When ScTeS₂ (P2₁/m, monoclinic) is calculated with DFT-LDA (remark: doubtful: it includes the strain energy of another functional's geometry), the excess enthalpy over a mechanical mixture of Cmcm ScTe₃ and Cmcm ScS₃ is -54.26 meV/atom.